Formula & Space group & Functional & Result \\
\hline
Th$_7$Ru$_3$ & P6$_3$mc, No. 186 & r2SCAN & width of the spectral range with hyperbolic behavior 0.00 eV; CIELAB chroma C*$_{ab}$ 5; perceptual lightness L* 85; a* 0.00; b* value 5; lowest principal plasma energy 1.80 eV \\
MoIrP & Pnma, No. 62 & r2SCAN & width of the spectral range with hyperbolic behavior 0.00 eV; CIELAB chroma C*$_{ab}$ 5; perceptual lightness L* 79; a* -2; b* value 4; flat-surface solar absorptance 44 % \\
Ir2B & P63/mmc & r2SCAN & width of the spectral range with hyperbolic behavior 0.00 eV; CIELAB chroma C*$_{ab}$ 5; perceptual lightness L* 82; a* -4; b* value 3; lowest principal plasma energy 6.19 eV \\
NbSiS$_4$ & P$\bar{3}$m1, No. 164 & r2SCAN & width of the spectral range with hyperbolic behavior 0.44 eV; CIELAB chroma C*$_{ab}$ 7; perceptual lightness L* 47; a* 1; b* value -7; lowest principal plasma energy 0.19 eV \\
Heusler LuPd$_2$Sn & - & r2SCAN & width of the spectral range with hyperbolic behavior 0.00 eV; CIELAB chroma C*$_{ab}$ 26; perceptual lightness L* 81; a* -7; b* value 25; lowest principal plasma energy 4.89 eV \\
CaMgPb$_2$ & P4/mmm, No. 123 & r2SCAN & width of the spectral range with hyperbolic behavior 0.00 eV; CIELAB chroma C*$_{ab}$ 9; perceptual lightness L* 86; a* 4; b* value 9; lowest principal plasma energy 6.29 eV \\
PbTe & Pm-3m & r²SCAN+rVV10 & width of the spectral range with hyperbolic behavior 0.00 eV; CIELAB chroma C*$_{ab}$ 2; perceptual lightness L* 83; a* -2; b* value 1; lowest principal plasma energy 4.39 eV \\
NaPdGa & Pnma, No. 62 & r2SCAN & width of the spectral range with hyperbolic behavior 0.00 eV; CIELAB chroma C*$_{ab}$ 7; perceptual lightness L* 85; a* 1; b* value 7; lowest principal plasma energy 3.98 eV \\
Pd$_3$Ag$_5$Cd$_8$ & Pm$\bar{3}$m, No. 221 & r2SCAN & width of the spectral range with hyperbolic behavior 0.00 eV; lowest principal plasma energy 8.17 eV; ΔR between polarizations at 633 nm 0 points; median-to-maximum ratio of the plasma frequencies along the three principal axes 1 \\
ScGa & Pm$\bar{3}$m, No. 221 & r2SCAN & width of the spectral range with hyperbolic behavior 0.00 eV; CIELAB chroma C*$_{ab}$ 1; perceptual lightness L* 81; a* 1; b* value 1; lowest principal plasma energy 3.81 eV \\
LiGaAl & I4mm, No. 107 & r2SCAN & width of the spectral range with hyperbolic behavior 0.00 eV; CIELAB chroma C*$_{ab}$ 5; perceptual lightness L* 88; a* 0.00; b* value -5; lowest principal plasma energy 5.48 eV \\
Cd3Si8C8 & P-3m1 & r2SCAN & width of the spectral range with hyperbolic behavior 0.34 eV; CIELAB chroma C*$_{ab}$ 35; perceptual lightness L* 80; a* 1; b* value 35; lowest principal plasma energy 0.00 eV \\